{"formula": "antiferroelectric lead zirconium oxide", "case": "Sr_Pb, Wyckoff site 4h, coordinated by 8 O at an average distance of 2.73 Å, under the growth conditions most favorable for the defect, Δμ_Sr = -5.67 eV and Δμ_Pb = -1.39 eV relative to the elements", "xc": "r2SCAN with HSE06 band edges", "remark": "not checked against measurements", "E_form at the VBM (q = 0) [eV]": -0.09, "E_form at the VBM (q = -1) [eV]": 4.06, "E_form at the VBM (q = -2) [eV]": 7.52, "defect formation energy at mid-gap [eV]": -0.09}
{"formula": "MgO", "sg": "Fm-3m", "case": "Be on Mg's site, in the growth that favours it most, with chemical potentials relative to the elements of -0.01 eV for Be and 0 eV for Mg", "xc": "r2SCAN with HSE06 band edges", "remark": "not checked against measurements", "E_form at the VBM (q = 0) [eV]": 1.74, "defect formation energy at mid-gap [eV]": 1.74}
{"formula": "magnesium aluminum oxide spinel", "sg": "Fd-3m", "case": "B_Al, best-case growth conditions for incorporation, μ_B = -5.1 eV and μ_Al = -6.71 eV with the elemental standard states as zero", "xc": "r2SCAN with HSE06 band edges", "remark": "the defect may not keep this charge in a larger cell; an unsure finite-size correction; not checked against measurements", "E_form at the VBM (q = +4) [eV]": 1.59}
{"formula": "HZO (HfZrO4)", "sg": "P-1", "case": "Au_Hf, alloy with ordered site occupancies, growth conditions best suited to forming the defect, μ_Au − μ_Au(elemental) = 0 eV, μ_Hf − μ_Hf(elemental) = -9.21 eV", "xc": "r2SCAN with HSE06 band edges", "remark": "not checked against measurements", "E_form at the VBM (q = +1) [eV]": 2.22, "E_form at the VBM (q = 0) [eV]": 3.95, "E_form at the VBM (q = -1) [eV]": 5.16, "E_form at the VBM (q = -2) [eV]": 8.45, "E_form at the VBM (q = -3) [eV]": 11.87, "defect formation energy at mid-gap [eV]": 2.47}
{"formula": "boron carbide (B4C)", "sg": "Cm", "case": "H_i, best-case growth conditions for incorporation, μ_H = -0.71 eV with the elemental standard state as zero", "xc": "r2SCAN with HSE06 band edges", "remark": "a lower state may be missing; not checked against measurements", "E_form at the VBM (q = +1) [eV]": 0.53, "E_form at the VBM (q = 0) [eV]": 3.51, "E_form at the VBM (q = -1) [eV]": 5.21, "defect formation energy at mid-gap [eV]": 2.42}
{"formula": "ZrO2", "sg": "Pca21", "case": "interstitial H, in the growth that favours it most, with chemical potentials relative to the elements of -0.71 eV for H", "xc": "r2SCAN with HSE06 band edges", "remark": "a lower state may be missing; not checked against measurements", "E_form at the VBM (q = +1) [eV]": -1.92, "E_form at the VBM (q = -1) [eV]": 5.82, "defect formation energy at mid-gap [eV]": 0.83}
{"formula": "GeSi3", "sg": "P-4m2", "case": "As_Si, ordered alloy, Wyckoff 2g, site coordination 2 Si + 2 Ge, d_avg = 2.38 Å, optimal growth for incorporation on this site, Δμ(As) = -0.24 eV and Δμ(Si) = 0 eV vs. the pure elements", "xc": "r2SCAN with HSE06 band edges", "remark": "not checked against measurements", "E_form at the VBM (q = +1) [eV]": -0.09, "defect formation energy at mid-gap [eV]": 0.37}
{"formula": "3C-SiC", "sg": "F-43m", "case": "interstitial Ta, in the growth that favours it most, with chemical potentials relative to the elements of -0.98 eV for Ta", "xc": "r2SCAN with HSE06 band edges", "remark": "a lower state may be missing; not checked against measurements", "E_form at the VBM (q = +2) [eV]": 8.26, "E_form at the VBM (q = +1) [eV]": 9.95, "E_form at the VBM (q = 0) [eV]": 12.01, "E_form at the VBM (q = -1) [eV]": 14.58}
{"formula": "InAl7N8", "sg": "Cm", "case": "W on Al's site, an ordered alloy, on the 4b site with 4 N neighbours at a mean 1.90 Å, with chemical potentials relative to the elements of -1.09 eV for W and -3.06 eV for Al", "xc": "r2SCAN with HSE06 band edges", "remark": "not checked against measurements", "E_form at the VBM (q = +2) [eV]": -1.93, "E_form at the VBM (q = +1) [eV]": 0.35, "E_form at the VBM (q = 0) [eV]": 4.06, "E_form at the VBM (q = -1) [eV]": 8.52, "defect formation energy at mid-gap [eV]": 2.60}
{"formula": "tetragonal lead titanium oxide", "case": "Ru_Pb, chemical potentials referenced to the elemental phases", "xc": "HSE06", "remark": "a hybrid suits this metal reservoir poorly; not checked against measurements", "E_form at the VBM (q = -2) [eV]": 6.63}
{"formula": "AlSb", "sg": "F-43m", "case": "interstitial Ni, in the growth that favours it most, with chemical potentials relative to the elements of -0.86 eV for Ni", "xc": "r2SCAN+rVV10 with HSE06 band edges", "remark": "a lower state may be missing; the defect may not keep this charge in a larger cell; not checked against measurements", "E_form at the VBM (q = +3) [eV]": 2.75, "E_form at the VBM (q = +2) [eV]": 2.24}
{"formula": "LiNbO3-type lithium tantalate", "case": "N_O, best-case growth conditions for incorporation, μ_N = -1.03 eV and μ_O = -3.8 eV with the elemental standard states as zero", "xc": "r2SCAN with HSE06 band edges", "remark": "not checked against measurements", "E_form at the VBM (q = +4) [eV]": -5.81, "E_form at the VBM (q = +3) [eV]": -3.54, "E_form at the VBM (q = +2) [eV]": -1.63, "E_form at the VBM (q = +1) [eV]": 0.65, "E_form at the VBM (q = 0) [eV]": 2.63, "E_form at the VBM (q = -1) [eV]": 4.74}
{"formula": "YAl3N4", "sg": "Cm", "case": "Ni_Al, ordered alloy, 2a site coordinated by 4 N at an average distance of 1.96 Å, under the growth conditions most favorable for this defect, Δμ_Ni = 0 eV and Δμ_Al = -2.23 eV relative to the elemental phases", "xc": "r2SCAN with HSE06 band edges", "remark": "not converged with the cell's size; the host itself is unstable; the chemical potentials are unsure; not checked against measurements", "E_form at the VBM (q = +2) [eV]": 1.35}
{"formula": "cubic diamond (carbon)", "case": "Hf_C, best-case growth conditions for incorporation, μ_Hf = -2.28 eV and μ_C = 0.12 eV with the elemental standard states as zero", "xc": "r2SCAN with HSE06 band edges", "remark": "not converged with the cell's size; an unsure finite-size correction; not checked against measurements", "E_form at the VBM (q = +2) [eV]": 15.15}
{"formula": "wurtzite gallium(III) nitride", "case": "Li_Ga, best-case growth conditions for incorporation, μ_Li = -0.55 eV and μ_Ga = -0.27 eV with the elemental standard states as zero", "xc": "r2SCAN with HSE06 band edges + a polaron self-interaction correction", "remark": "not checked against measurements", "E_form at the VBM (q = -1) [eV]": 5.08}
{"formula": "PZT 50/50 (Pb2ZrTiO6)", "sg": "R3m", "case": "Cr_i, best-case growth conditions for incorporation, μ_Cr = -2.4 eV with the elemental standard state as zero", "xc": "r2SCAN with HSE06 band edges", "remark": "a lower state may be missing; not checked against measurements", "E_form at the VBM (q = +5) [eV]": -5.34, "E_form at the VBM (q = +4) [eV]": -4.78, "E_form at the VBM (q = +3) [eV]": -3.81, "E_form at the VBM (q = +2) [eV]": -1.87, "defect formation energy at mid-gap [eV]": 2.01}